Within r²SCAN+rVV10, RbKSiTe₂S (space group C2/m) is found to have a quadrupole coupling size (S) of 22.0 MHz and a highest NQR line (S) of 11.4 MHz.
Pd₈Al₂Sn (space group C2/m) was studied in r2SCAN meta-GGA, where its absorption of a small sphere in water (400 to 700 nm) equals 22 μm²/μm³ and its absorption of a small sphere in water (700 to 1350 nm) equals 5.3 μm²/μm³.
Zr₅MnFe₄ (space group P4/mmm) was studied in r2SCAN meta-GGA, where its magnetic moment equals 0.0 μB per atom.
MgGa2S4 (space group P-42m) was studied in r²SCAN shifted to the HSE06 gap, where its refractive index at 589 nm (across c) equals 2.30 and its refractive index at 589 nm (along c) equals 2.29.
Ca₂GaSn (space group Amm2) was studied in r2SCAN meta-GGA, where its colour CIELAB (L*) equals 73, its colour CIELAB (a*) equals 6, its colour CIELAB (b*) equals -3 and its colour CIELAB (C*) equals 7.
Mg₂Hf₃Ag₂ (space group Cmmm) was studied in r2SCAN meta-GGA, where its volume equals 21 Å³ per atom.
Within r2SCAN meta-GGA, Mg₃Rh₃Sn (space group R3̄m) (remark: metallic, and in good metals electrons carry most of the heat) is found to have a bulk over shear modulus of 1.75, a longitudinal sound speed of 5.49 km/s, a transverse sound speed of 3.13 km/s, a mean sound speed of 3.48 km/s, a Debye temperature of 402 K and a minimum lattice thermal conductivity of 0.99 W/(m K).
Within r2SCAN meta-GGA, V₂W₃Mo₂ (space group C2/m) is found to have a volume of 15 Å³ per atom.
Ti₃Ni₂Pd₂As₄ (space group Pm) was studied in r2SCAN meta-GGA, where its formation energy equals -0.7 eV per atom.
Cu₈Zn₂Ge (space group C2/m) was studied in r2SCAN meta-GGA, where its elastic constant (C46) equals -1.0 GPa.
Sc6CuP2 (space group P-62m) was studied in r2SCAN meta-GGA, where its formation energy equals -0.8 eV per atom.
Within r2SCAN meta-GGA, Heusler Ni₂TiGa (space group Fm3̄m) is found to have a bulk modulus of 185 GPa.
Within r2SCAN meta-GGA, FeCo₂Ir (space group Fm3̄m) is found to have an absorption of a small sphere in water (400 to 700 nm) of 12 μm²/μm³ and an absorption of a small sphere in water (700 to 1350 nm) of 5.2 μm²/μm³.
Within r2SCAN meta-GGA, Y₂Rh₅InSi₂ (space group P4/mbm) is found to have a mean Bader charge (Y) of 1.75 e, a mean Bader charge (Rh) of -1.00 e, a mean Bader charge (In) of 0.39 e and a mean Bader charge (Si) of 0.56 e.
Within r²SCAN+U+rVV10, Mn₃F₈ (space group Cc) is found to have a mean Bader basin volume (Mn) of 9.0 Å³ and a mean Bader basin volume (F) of 14.4 Å³.
Sc₂Mg₂Pd₃ (space group R3̄m) was studied in r2SCAN meta-GGA, where its volume equals 19 Å³ per atom.
CuAlTeO₆ (space group P4₂nm) was studied in r2SCAN meta-GGA, where its calculated least direct gap slope with log volume equals -4.29 eV, its log moment slope with log volume equals -0.10 and its hydrostatic bulk modulus equals 208 GPa.
Within r²SCAN+U, NiFe(PO₄)₂ (space group P2₁/m) is found to have an electrons per atom (filled shells, O 2p) of 5.0 and a band centre from the valence band top (filled shells, O 2p) of -3.08 eV.
Cd₂Cr₂O₇ (space group P1̄) was studied in r²SCAN+U, where its nearest neighbours (Cr–O) equals 1.63 Å and its nearest neighbours (Cd–O) equals 2.15 Å.
Pd₃Zn₄ (space group Immm) was studied in r2SCAN meta-GGA, where its mean Bader charge (Pd) equals -0.51 e and its mean Bader charge (Zn) equals 0.39 e.
Within r2SCAN meta-GGA, Ca₂PtIn₃ (space group P6₃/mmc) is found to have an interband ε2 (3 eV) of 12 and an interband ε2 (5 eV) of 6.0.
Within r2SCAN meta-GGA, La8AuGe5 (space group I-4) is found to have a states at Fermi level with spin-orbit coupling of 0.62 per eV per atom.
In₄IBr₃ (space group Cmmm) was studied in HSE06 hybrid DFT, where its calculated band gap equals 1.4 eV.
Within r²SCAN+rVV10, Ag₅CuBr₈ (space group I4̄) is found to have a site moments (Cu) of 0.44 μB.
C₂₄H₂₀N₂O₆ (space group P1̄) was studied in HSE06 hybrid DFT, where its calculated least direct gap equals 3.34 eV and its calculated band gap with spin-orbit coupling equals 3.34 eV.
CuMgO₂ (space group Cmme) was studied in r2SCAN meta-GGA, where its electron density of states mass equals 2.4 m_e, its effective density of conduction states at 300 K equals 9.4e+19 per cm³, its distance to the next conduction band of its spin equals 0.00 eV, its hole mass equals 1.2 m_e, its hole density of states mass equals 1.8 m_e and its effective density of valence states at 300 K equals 6.3e+19 per cm³.
CaYAg₂ (space group P4/mmm) was studied in r2SCAN meta-GGA, where its formation energy equals -0.3 eV per atom.
Y₈Sn₃BiTe₄ (space group R3̄m) was studied in r²SCAN+rVV10, where its elastic constant (C11) equals 106 GPa, its elastic constant (C12) equals 31.3 GPa, its elastic constant (C13) equals 42.0 GPa, its elastic constant (C33) equals 92.8 GPa, its elastic constant (C44) equals 50.6 GPa and its elastic constant (C14) equals -17.4 GPa.
Within r²SCAN+U, Ba₃Ti₂MoO₉ (space group C2/m) is found to have an elastic constant (C46) of 3.7 GPa.
Within r²SCAN+rVV10, KPbAcCl₆ (space group P4₂nm) is found to have an electrons per atom (filled shells, K 3p) of 6.0, a band centre from the valence band top (filled shells, K 3p) of -11.19 eV, an electrons per atom (filled shells, Pb 6s) of 2.0, a band centre from the valence band top (filled shells, Pb 6s) of -5.47 eV, an electrons per atom (filled shells, Pb 6p) of 1.2 and an electrons per atom (filled shells, Ac 6d) of 1.5.
K₄OSe (space group P2₁/c) was studied in r²SCAN+rVV10, where its volume equals 29 Å³ per atom.
Within r2SCAN meta-GGA, Sc6PSe5 (space group C2/m) is found to have an electrons per atom (filled shells, Sc 3d) of 1.9, a band centre from the Fermi level (filled shells, Sc 3d) of -3.13 eV, an electrons per atom (filled shells, P 3p) of 4.0, a band centre from the Fermi level (filled shells, P 3p) of -3.89 eV, an electrons per atom (filled shells, Se 4p) of 4.8 and a band centre from the Fermi level (filled shells, Se 4p) of -4.90 eV.